{"compound": "NaCuH2O2", "space_group": "C2", "method": "r²SCAN", "calculated E_g [eV]": 2.3}
{"compound": "Mg2CuGeO4", "space_group": "Cm", "system": "-0.75% uniaxial strain along [001]", "method": "optB88-vdW", "calculated E_g [eV]": 0.0}
{"compound": "orthorhombic Ba2O9SrTi3", "space_group": "Cmmm, orthorhombic", "method": "GGA-PBEsol", "calculated E_g [eV]": 1.8}
{"compound": "trigonal Ge2Ni3Pt2Si3", "space_group": "P3m1, trigonal", "system": "at 3 GPa", "method": "r²SCAN", "calculated E_g [eV]": 0.0}
{"compound": "trigonal HgS6Zn5", "space_group": "P3m1, trigonal", "method": "GGA-PBE", "calculated E_g [eV]": 1.0}
{"compound": "Sc2InGaO6", "space_group": "R3", "system": "-1.5% uniaxial strain along [1-100]", "method": "r²SCAN", "calculated E_g [eV]": 4.0}
{"compound": "ZrPtGe2", "space_group": "Pmc21", "method": "GGA-PBE", "calculated E_g [eV]": 0.0}
{"compound": "rhombohedral BiPtSb", "space_group": "R3, rhombohedral", "system": "-1.5% equibiaxial strain in (0001), other strain components zero", "method": "GGA-PBEsol", "calculated E_g [eV]": 0.0}
{"compound": "orthorhombic ZnGeN2", "space_group": "Pna21", "system": "+1% biaxial strain in the (001) plane", "method": "PBE0@PBE", "calculated E_g [eV]": 3.6, "experimental value": "unstrained ZnGeN2 (Pna21): band gap 3.3 eV (approximate value)"}
{"compound": "orthorhombic tin monoxide", "space_group": "Pmn21, orthorhombic", "system": "+2% [001] uniaxial strain, lateral dimensions fixed", "method": "LDA (VWN)", "calculated E_g [eV]": 1.3, "experimental value": "unstrained SnO (P4/nmm): band gap 0.7 eV"}
{"compound": "tetragonal Br2Cl4CsRbSn", "space_group": "I-4m2, tetragonal", "system": "+3% shear deformation between [100] and [001]", "method": "HSE06@PBE", "calculated E_g [eV]": 3.2}
{"compound": "InAl3O6", "space_group": "R32", "system": "R3 order with 38% unlike pairs", "method": "HSE06@PBE", "calculated E_g [eV]": 5.5}
{"compound": "orthorhombic FeMnNi2", "space_group": "Pmmm, orthorhombic", "system": "+1.5% isotropic strain within the (010) plane", "method": "GGA-PBEsol", "calculated E_g [eV]": 0.0}
{"compound": "orthorhombic magnesium silicon phosphide", "space_group": "Pna21, orthorhombic", "method": "HSE06@PBE", "calculated E_g [eV]": 2.5, "experimental value": "MgSiP2 (chalcopyrite, I-42d): band gap 2.03 eV (298 K, pseudodirect, E perpendicular to c, photoconductivity)"}
{"compound": "tetragonal H4Li2Pd", "space_group": "I4/mmm, tetragonal", "system": "+1.5% isotropic strain within the (001) plane", "method": "GGA-PBEsol", "calculated E_g [eV]": 1.2}
{"compound": "trigonal Mg3SSe2", "space_group": "P3m1, trigonal", "system": "uniaxial strain ε = -0.5% along [11-20]", "method": "r²SCAN", "calculated E_g [eV]": 3.2}